Calculated properties

[PBEsol] GaAlNP [P3m1], (11-20) surface, 8.7 Å film: calculated direct band gap = 0.802 eV
[PBE] SiGeO4 [C222_1, no. 20]: calculated direct band gap = 4.182 eV
[HSE06] InAlO3(11-20) surface [R3c, no. 161], 5.2 Å thick film: calculated direct band gap = 2.894 eV
[HSE06@PBE] Au2WS4 [P-42m]: calculated direct band gap = 1.695 eV